When interstitial Ag in MgAl2O4 spinel (space group Fd-3m) is calculated with r2SCAN with HSE06 band edges (remark: a lower state may be missing), the ZPL position for electron capture by a center of charge +2 is 5.47 eV, the Franck–Condon shift for electron capture at charge +2 is 1.11 eV, the mean phonon energy ħω for electron capture at q = +2 is 81 meV, the lower-bound Huang-Rhys factor for capture of an electron by the defect with charge +2 is 13.7, the classical electron capture barrier for charge state +2 is 4.26 eV and the luminescence band width at room temperature for capture of an electron by the defect with charge +2 is 0.74 eV.
We ran PBEsol ΔSCF on HSE06 geometries on a Si atom (bonded to 1 H at 1.48 Å, 2 Si at 2.34 to 2.36 Å and 1 Ge at 2.39 Å; bonded to the added H; 1.5 Å into the Si0.75Ge0.25 from the Si0.75Ge0.25/SiO2 interface at the channel's upper face) at a Si vacancy with added 3 H (charge +1; 2.9 Å into the Si0.75Ge0.25 from the Si0.75Ge0.25/SiO2 interface at the channel's upper face) in a stack of HfO2/SiO2 bilayer on (001)-oriented Si0.75Ge0.25 epitaxially strained to the Si lattice (remark: atoms' shifts narrowly missed their lab check; one small model of the interface; the alloy is an ordered stand-in; the frozen core made Si's shifts 12% too large in test molecules) and found that its Si 2p core-level shift relative to the mean binding energy inside defect-free Si0.75Ge0.25 is -0.14 eV, its ΔE_init(Si 2p) relative to the mean binding energy inside defect-free Si0.75Ge0.25 is -0.34 eV and its core-hole screening term in the silicon 2p photoemission shift from the mean line inside the Si0.75Ge0.25 before the defect is introduced is 0.20 eV.
We ran HSE06 + transition-state theory with r2SCAN prefactors on oxygen interstitial defect in amorphous In-Ga-Zn oxide of metal composition In:Ga:Zn = 5:1:6 (mean over sites) (remark: a learned potential made the glass; not checked against measurements; it may sooner change its charge at some sites; a lower hop is often missed) and found that its log10 of the excess O²⁻ hopping rate in s⁻¹ over the lowest barrier, charge state -2, at 100 °C is 2.5, its log10 of the excess O²⁻ hopping rate in s⁻¹ over the lowest barrier, charge state -2, at 250 °C is 5.4 and its log10 of the excess O²⁻ hopping rate in s⁻¹ over the lowest barrier, charge state -2, at 400 °C is 7.1.
When the aqueous cleavage of the Si-N bond of Si(NHSiH3)3-NH2 (a cluster model of silicon nitride) by the HO2⁻ anion with its O-O bond intact (3 further explicit waters, etchant at 1 mol/L, associative path) is calculated with PBE0-D3(BJ)/SMD//B3LYP-D4 (remark: this method missed its lab check; ωB97M-V's Si-N barriers are far below those from measured etch rates), the maximum Gibbs energy rise from the reactants or any minimum to a later transition state at 25 °C is 41.3 kJ/mol and the log10(k_Eyring/s⁻¹) per bond at 25 °C with 1 mol/L etchant is 5.6.